Calculated properties

Calculations on amorphous Se-Ge-Sb (25 at.% Ge and 20 at.% Sb, balance Se) with r2SCAN+rVV10 (remark: a learned potential made the glass) yield a density of 4.856 g/cm3, a Young modulus of 21.5 GPa, a mean coordination number ⟨r⟩ of 2.75, an average nearest-neighbor bond length of 2.523 Å and a formation energy per atom (E_form) of -0.155 eV atom⁻¹.

Calculations on amorphous Se-Si-In-As (36 at.% Si, 9 at.% In and 6 at.% As, balance Se) with r2SCAN with HSE06's shift (remark: a learned potential made the glass) yield a n (λ = 1550 nm) of 2.597.

Calculations on amorphous As22Se49S29 with r2SCAN with HSE06's shift (remark: a learned potential made the glass) yield a n (λ = 1550 nm) of 2.566.

With DFT (r2SCAN), we obtain for amorphous zinc germanium tungsten indium oxide (Zn0.48Ge0.26W0.2In0.06O1.69) (remark: a learned potential made the glass) a static relative permittivity of 10.5.